Calculated properties

When isolated In adatom on an unsupported 1T-ZrSe₂ monolayer is calculated with r2SCAN+rVV10, the q at EF = E_VBM + Eg/2 is 1 e.

When substitutional Ru on the N site (Ru_N) in freestanding monolayer h-BN is calculated with HSE06, the q at EF = E_VBM + Eg/2 is 0.00 e, the highest stable charge state is 1 e and the minimum stable defect charge q_min is -1 e.

When S-site Al in free-standing 1T-HfS₂ single layer is calculated with r2SCAN+rVV10 (remark: a further charge may be stable), the q at EF = E_VBM + Eg/2 is 2 e.

We ran dielectric-dependent range-separated hybrid r2SCAN on a single Al atom adsorbed on the S side of free-standing 2H Janus WSSe monolayer (remark: a charge is only barely stable) and found that its q at EF = E_VBM + Eg/2 is 1 e, its highest stable charge state is 1 e and its minimum stable defect charge q_min is -1 e.

When substitutional Si on the S site in freestanding GaS monolayer is calculated with dielectric-dependent range-separated hybrid r2SCAN, the q at EF = E_VBM + Eg/2 is 0.00 e, the highest stable charge state is 1 e and the minimum stable defect charge q_min is -2 e.

When a vacancy of Pt beside an adatom of H in free-standing monolayer 1T-PtSe2 is calculated with rev-vdW-DF2, the q at EF = E_VBM + Eg/2 is 0.00 e.